Crystal  Space group  Case  Functional  Result
V5Mn4Cu  P4/mmm, tetragonal  -  optB86b-vdW  density of states N(E) averaged over approximately E_F ± 0.2 eV 0.586 states/eV per atom
Ag5Al4  Immm, orthorhombic  +1.2% biaxial strain in the (010) plane  r2SCAN  volume 16 Å3/atom